Calculations on orthorhombic Ca₃GeF₂ [Cmcm] with DFT-PBEsol yield a hole conductivity effective mass (directional harmonic mean) of 0.336 m_0, a G_VRH of 25.95 GPa, a modulus of elasticity (Hill average) of 65.35 GPa, a polycrystalline Poisson's ratio ν (Hill average) of 0.259 and a polycrystalline longitudinal elastic wave velocity vl of 5.131 km/s.

With DFT-r2SCAN, we obtain for rhombohedral HgCd₃MgTe₅ [R3m] a hole conductivity effective mass (directional harmonic mean) of 0.185 m_0.

Calculations on triclinic Ga₂Si₂S₃O₃ [P1] with HLE16 yield a hole conductivity effective mass (directional harmonic mean) of 1.822 m_0.

Calculations on cubic Cs₂SiCl₆ [Fm3̄m] with DFT-PBEsol (remark: doubtful) yield a hole conductivity effective mass (directional harmonic mean) of 2.037 m_0.

Calculations on rhombohedral IrRbS₂ [R3̄m] with DFT-PBEsol yield a hole conductivity effective mass (directional harmonic mean) of 0.801 m_0.

With PBEsol+D3(BJ), we obtain for InAl4P3As2 [R3m] a hole conductivity effective mass (directional harmonic mean) of 0.310 m_0.

With MS-B86bl, we obtain for CsKHgTe [F-43m] (remark: doubtful) a hole conductivity effective mass (directional harmonic mean) of 1.092 m_0.

With SCAN+rVV10, we obtain for cubic Na₂CsAs [Fm3̄m] a hole conductivity effective mass (directional harmonic mean) of 0.299 m_0.

Calculations on cubic CdInF₃ [Pm3̄m] with TASK yield a hole conductivity effective mass (directional harmonic mean) of 1.821 m_0.

Calculations on rhombohedral YSbO₃ [R3m] with LAK (remark: doubtful) yield a hole conductivity effective mass (directional harmonic mean) of 2.040 m_0.

Calculations on Pb5S4Te [R-3m] with DFT-r2SCAN (remark: doubtful) yield a hole conductivity effective mass (directional harmonic mean) of 0.151 m_0.

Calculations on tetragonal MgCu₂Sr₂O₂Se₂ [I4/mmm] with DFT-r2SCAN yield a hole conductivity effective mass (directional harmonic mean) of 0.661 m_0.